Computed values

crystal; symmetry; theory; result
Ag2Cu; No. 139; r2SCAN+D3(BJ); "density of states N(E) averaged over approximately E_F ± 0.2 eV 0.271 states/eV per atom; mean Fermi velocity ⟨v_F⟩ 11.06 10⁵ m/s"
CdPdTi6; No. 200; HISS; density of states N(E) averaged over approximately E_F ± 0.2 eV 0.730 states/eV per atom
Co4IrTa; No. 216; r2SCAN; "density of states N(E) averaged over approximately E_F ± 0.2 eV 0.931 states/eV per atom; spin polarisation of the electronic states near the Fermi level -57.93 %; maximum local spin moment 1.928 μB"
Ga2PTi6; No. 189; HISS; density of states N(E) averaged over approximately E_F ± 0.2 eV 0.533 states/eV per atom